{"compound": "WC", "space_group": "P-6m2", "system": "WC-type structure, under a constant hydrostatic pressure of 4 GPa, in tension along [0001], other stresses relaxed, stress and strain counted from the hydrostatic state", "method": "RPBE", "remark": "past the first instability in r2SCAN", "true stress σ at a tensile strain of 15% [GPa]": 87.8, "true stress σ at a tensile strain of 17.5% [GPa]": 95.0, "true stress σ at a tensile strain of 20% [GPa]": 99.8, "true stress σ at a tensile strain of 22.5% [GPa]": 102.6, "true stress σ at a tensile strain of 25% [GPa]": 104.0, "true stress σ at a tensile strain of 27.5% [GPa]": 104.6}
{"compound": "ALD surface step RuCl2(CO)3* + Zn* → RuCl(CO)3* + ZnCl* on Ru(0001) with 15.7 nm⁻² of preadsorbed Zn", "system": "lateral cell area: 1.59 nm²", "method": "r²SCAN+rVV10//rev-vdW-DF2", "remark": "the same calculation in rev-vdW-DF2 missed its lab check on clean surfaces' barriers; the clean surface's cell may differ in width; the clean surface's value is doubtful; it binds differently on the clean surface", "change in transition-state energy from the clean surface, with both energies relative to the gas [eV]": 3.42}
{"compound": "hydroxylated monoclinic HfO2 (-111) facet with 2.3 terminal OH and 2.3 μ-OH groups per nm²", "system": "O atom (bonded to C, and to Hf of the surface; one of 3 alike) of intact adsorbed dicobalt hexacarbonyl tert-butylacetylene, at a coverage of 0.76/nm²", "method": "r²SCAN ΔSCF on r²SCAN+rVV10 geometries", "remark": "not checked against measurements; less sure, as electrons probably drifted into a level that the hole pulls down", "core-level O 1s binding-energy shift (relative to O bonded to C in gaseous CCTBA) [eV]": -0.15, "final-state (screening) part of the O 1s shift (relative to O bonded to C in gaseous CCTBA) [eV]": -1.04}
{"compound": "ScAl", "space_group": "Pm-3m", "system": "Co diffusion by exchange with a vacancy, substituting for Al, as a complex with a vacant Al site", "method": "optB86b-vdW on r²SCAN geometries", "remark": "not checked against measurements", "vacancy–solute binding energy, positive for attraction [eV]": 0.12}
{"compound": "bare MgO (100) substrate", "system": "N atom (bonded to 2 C and Hf) of intact adsorbed Hf(NEtMe)4, at a coverage of 0.71/nm²", "method": "r²SCAN ΔSCF on r²SCAN+rVV10 geometries", "remark": "not checked against measurements", "XPS chemical shift of N 1s referenced to N bonded to 2 C and one Hf in TEMAHf vapor [eV]": -1.00, "nitrogen 1s chemical shift (initial-state part only) vs. N bonded to 2 C and Hf in gas-phase tetrakis(ethylmethylamino)hafnium [eV]": -0.26, "contribution of final-state effects to the N 1s XPS shift relative to nitrogen bonded to 2 C and Hf in gaseous tetrakis(ethylmethylamido)hafnium [eV]": -0.74}
{"compound": "near-interface H-decorated P_Si defect in the polar-face SiO2/4H-SiC stack", "system": "depth 3.2 Å in the 4H-SiC, SiO2 on Si-face (0001), interface 1", "method": "r2SCAN", "remark": "one site in one model; the passivant doesn't stay bonded at the defect; not checked against measurements", "H binding energy, interstitial reference 7.0 Å into the 4H-SiC (positive = bound), p-type limit with E_F at the 4H-SiC VBM [eV]": -0.29}
{"compound": "OH-terminated α-Al2O3(0001) with 15.3 bridging OH nm⁻²", "system": "band of the Mo-F stretch of F bonded to Mo (mixed with the Al-O stretch of OH bonded to two Al; the lower in wavenumber of 2 such; one mode per cell) at the reacting site before the step O-H* + O-MoF5* → (O)2MoF4* + HF (earlier: MoF6 binds at O-H and loses F as HF), A_cell = 1.4 nm²", "method": "r²SCAN+rVV10", "remark": "such values missed their lab check in r2SCAN+rVV10; less sure, as it couples to atoms that were held", "harmonic vibrational frequency [cm⁻¹]": 577}
{"compound": "N(CH3)3 surface species on a NiAl(100) slab with aluminum termination", "method": "detailed balance with unit sticking on r²SCAN+rVV10//rev-vdW-DF2", "remark": "the same calculation in rev-vdW-DF2 missed its lab check on binding energies", "log10 k_des(200 °C) in s⁻¹": 4.3, "log10 k_des(300 °C) in s⁻¹": 6.4, "log10 k_des(400 °C) in s⁻¹": 7.9}
{"compound": "β-Ga2O3", "system": "pair made of Ga-site Zn and Ga-site Ge (Zn_Ga–Ge_Ga), charge 0, on the Ga site with 4 O at 1.84 to 1.87 Å, atom: Ge with 4 O at 1.74 to 1.79 Å, part of the defect", "method": "r2SCAN", "ground-state Bader charge of Ge [e]": 2.44}
{"compound": "2-atom Nb cluster on the bare GaN(10-10) surface", "system": "most stable configuration found, no reaction with the surface", "method": "r²SCAN+rVV10", "remark": "this method missed its lab check; rests on an intact structure that is metastable against reacting with the surface", "formation energy per atom relative to the bulk metal [eV]": 2.01, "per-atom atomization energy of the supported cluster, to free atoms and the bare surface [eV]": 4.75}
{"compound": "α-cristobalite SiO2(101) with 4.9 single silanols per nm²", "system": "band of the bend of OH bonded to Hf (the lower in wavenumber of 2 such; one mode per cell) at the reacting site after the step O-Hf(C5H5)(OH)2* + H2O → O-Hf(OH)3* + CpH (earlier: HfCp(NMe2)3 binds at O-H and loses NMe2 as HNMe2, then H2O replaces the grafted group's NMe2 with OH, releasing HNMe2 (twice)), 1.6 nm² cell", "method": "r²SCAN+rVV10", "remark": "not checked against measurements; the product may have lower forms", "IR intensity per cell with the field normal to the surface [km/mol]": 11}
{"compound": "near-interface V_O–F defect in the m-HfO2(001)/a-SiO2 stack", "system": "in the amorphous SiO2, 0.6 Å away from interface 1", "method": "HISS", "remark": "one site in one model; includes a wider rearrangement of the stack; its depth differs with its charge; the same calculation in HSE06 missed its lab check", "trap energy above the monoclinic HfO2 valence band, +1/-1 transition [eV]": 5.74}